Computed values

* MnFeZn2 [I4/mmm]: r2SCAN bulk modulus 116 GPa
* orthorhombic AlF6PdRb [Pnma]: r2SCAN Pugh's ratio B/G 1.45, longitudinal acoustic velocity 4.33 km/s, transverse sound velocity 2.60 km/s, mean sound speed 2.87 km/s, Debye temperature θD 351 K, amorphous limit of the lattice thermal conductivity 0.89 W/m·K
* monoclinic Cr5Se8 [C2/m]: r2SCAN elastic modulus c46 5.6 GPa
* orthorhombic FeLa2NiSi4 [Amm2]: r2SCAN elastic modulus c44 87.3 GPa, elastic modulus c55 78.2 GPa, elastic modulus c66 76.7 GPa
* FeSiO3 [P21/c]: r2SCAN+U n(Fe 3d) per atom summed over filled states 6.2, barycentre of the filled part of the Fe 3d band referenced to the valence band edge Ev -3.51 eV, n(Si 3p) per atom summed over filled states 0.9, barycentre of the filled part of the Si 3p band referenced to the valence band edge Ev -6.72 eV, n(O 2p) per atom summed over filled states 5.2, barycentre of the filled part of the O 2p band referenced to the valence band edge Ev -5.01 eV
* Cs6PbS4 [P63mc]: r2SCAN+rVV10 average partial charge on cesium by Bader partitioning 0.76 e, average partial charge on lead by Bader partitioning 0.83 e, average partial charge on sulfur by Bader partitioning -1.34 e
* monoclinic HfMg2N6Nb3 [C2/m]: r2SCAN cell volume per atom 10.6 Å3/atom
* Rh2AuGa [P4/mmm]: r2SCAN DOS(EF) 0.69 per eV per atom
* hexagonal GeHf3N2 [P6_3/mmc]: r2SCAN nearest-neighbour Hf–N distance 2.24 Å, nearest-neighbour Hf–Ge distance 2.81 Å
* tetragonal Mn2TaTi [P4/mmm]: r2SCAN DOS(EF) 0.52 per eV per atom
* orthorhombic Bi3Sc4Te [Cmmm]: r2SCAN+rVV10 average Bader volume of Sc 12.7 Å³, average Bader volume of Bi 40.4 Å³, average Bader volume of Te 39.1 Å³
* Ti2IrIn [P4/mmm]: r2SCAN average partial charge on titanium by Bader partitioning 1.26 e, average partial charge on iridium by Bader partitioning -1.72 e, average partial charge on indium by Bader partitioning -0.79 e